A15 Nb3Pt was studied in LDA, where its density of states within about 0.4 eV of the Fermi energy equals 1.114 states/eV per atom.

Ta2NbVC4 [P-6m2] (1 + 1 superlattice) was studied in PBE, where its density of states within about 0.4 eV of the Fermi energy equals 0.739 states/eV per atom, its spin polarisation near the Fermi level equals 2.82 % and its maximum spin magnetic moment on a single atom equals 0.646 μ_B.

Within PBE, Lu [P63/mmc] is found to have a density of states within about 0.4 eV of the Fermi energy of 1.534 states/eV per atom.

Ti4Al2BiSb [Pmm2, no. 25] (2/2 superlattice) was studied in PBE, where its density of states within about 0.4 eV of the Fermi energy equals 0.825 states/eV per atom.